DFT results

At the r²SCAN level, HfNbGe (P6₃/mmc, hexagonal) shows a magnetic moment per atom of 0.00 Bohr magnetons per atom. According to HSE06, Pd2SeI2 (I41/amd) has a calculated band gap of 1.53 eV. According to HSE06+D3, CdZn₃(SeH)Se₃Cl (P2₁/m, monoclinic) has a calculated lowest direct bandgap of 2.65 eV, a calculated Eg (with SOC) of 2.55 eV, a mass per unit volume of 4.89 g/cc and a formation energy with respect to competing phases of 26 meV/atom. At the r²SCAN level, YGaS₃ (Ama2, orthorhombic) shows an electronic contribution to the dielectric constant from r2SCAN of 5.03. At the r²SCAN level, LaPd₃Au₂ (P6/mmm, hexagonal) shows a bulk modulus B0 of 134 GPa. At the r²SCAN level, ilmenite cadmium metastannate shows a heat of formation of -1.64 eV per atom. According to r2SCAN+rVV10, Tm₁₁Sb₂Te₂₀ (P2/m, monoclinic) (remark: 4f moments left out) has a magnetic moment per atom of 0.00 Bohr magnetons per atom. At the r²SCAN level, Sc₂Ta₃Ge₄(010) (Pnma, orthorhombic) shows an E_vac − EF of 4.79 eV. At the r²SCAN level, In₈Ga₃N₁₁ (P2₁, monoclinic) shows a bulk modulus B0 of 154 GPa. According to r²SCAN, the (11-2) surface of Y5Ta2O12 (C2/m) has a surface energy per unit area of 0.98 J m⁻². At the r2SCAN+rVV10 level, PtTiS₄ (P3m1, trigonal) shows a magnetic moment per atom of 0.00 Bohr magnetons per atom. At the r2SCANh level, FeSbO₄ (iron(III) antimonate) (P2/c, monoclinic) shows a calculated band gap of 3.34 eV. According to r2SCAN+rVV10, WN₂ (tungsten dinitride) (Fd-3m, cubic) has a heat of formation of -0.25 eV per atom. At the r²SCAN level, W₂ReSi₆ (C222, orthorhombic) shows a magnetic moment per atom of 0.00 Bohr magnetons per atom. At the HSE06 level, LiPb₃SiSe₄Br₃ (P6₃, hexagonal) shows a magnetic moment per atom of 0.00 Bohr magnetons per atom. According to r²SCAN, the (001) surface of CaHf2ZrN4 (P21/m) has an E_vac − EF of 1.43 eV.